B2 nickel monoaluminide (Pm-3m), -1.6% (111) biaxial strain by PBEsol → DOS near E_F (about ±0.2 eV) 0.400 states/eV per atom, mean magnitude of the group velocity on the Fermi surface 7.474 10⁵ m/s, strain energy E_s 7.519 meV/atom, half-trace of the in-plane stress tensor (compression negative) -6.488 GPa
GaB3N2As2 (Cm), lattice fixed to that of GaB3N2P2 by r²SCAN+D3(BJ) → DOS near E_F (about ±0.2 eV) 0.108 states/eV per atom